Calculated properties

Task: estimate the DFT (r2SCAN) result for KLi2LaI6 (space group R3).
Answer: formation energy per atom -1.72 eV atom⁻¹

Task: estimate the optB88-vdW result for PtTa2Te5Se (space group Cm).
Answer: formation energy per atom -0.39 eV atom⁻¹

Task: estimate the PET-OMat-S (machine-learned potential) result for Zr5Pt4Au (space group P4/mmm).
Answer: formation energy per atom -0.84 eV atom⁻¹

Q: What does rev-vdW-DF2 give for ZrOI2 (space group R3m)?
A: The formation energy per atom is -2.04 eV atom⁻¹.

Task: estimate the WC result for ordered CdSe0.375Te0.625 (space group P3m1) (remark: doubtful: it includes the strain energy of another functional's geometry).
Answer: formation energy per atom -0.32 eV atom⁻¹

Task: estimate the RPA@r2SCAN result for CaAl2P2 (space group R-3m).
Answer: formation energy per atom -0.91 eV atom⁻¹

Task: estimate the LAK result for Zr2HgAl (space group P4/mmm) (remark: doubtful: it includes the strain energy of another functional's geometry).
Answer: formation energy per atom -0.18 eV atom⁻¹

Q: What does MS1 give for CeNiAlGa3 (space group Cmcm) (remark: doubtful: it includes the strain energy of another functional's geometry)?
A: The formation energy per atom is -0.57 eV atom⁻¹.

Q: What does hybrid DFT (HSE06) give for UB12 (uranium dodecaboride) (space group Fm-3m)?
A: The formation energy per atom is -0.29 eV atom⁻¹.
In experiments on UB12 (Fm-3m), the formation enthalpy is -433.2 kJ/mol (298 K).

Q: What does BEEF-vdW give for Mg4MnSe4Te (space group I-4) (remark: doubtful: it includes the strain energy of another functional's geometry)?
A: The formation energy per atom is -1.04 eV atom⁻¹.

Task: estimate the hybrid DFT (HSE06) result for USbS (space group I4/mmm) (remark: doubtful: it includes the strain energy of another functional's geometry).
Answer: formation energy per atom -1.28 eV atom⁻¹

Q: What does DFT (PBEsol) give for LaZn3O4 (space group Pm-3n)?
A: The formation energy per atom is -1.72 eV atom⁻¹.

Task: estimate the DFT (r2SCAN) result for HfVO4 (space group I-4m2).
Answer: formation energy per atom -3.18 eV atom⁻¹

Q: What does DFT (r2SCAN) give for ZrMoSn2S8 (space group C2/m)?
A: The formation energy per atom is -0.77 eV atom⁻¹.

Task: estimate the TPSS result for NbMo (space group Imm2) (remark: doubtful: it includes the strain energy of another functional's geometry).
Answer: formation energy per atom -0.10 eV atom⁻¹

Q: What does PET-OMat-S (machine-learned potential) give for IrCo2CuAl4 (space group R-3m)?
A: The formation energy per atom is -0.57 eV atom⁻¹.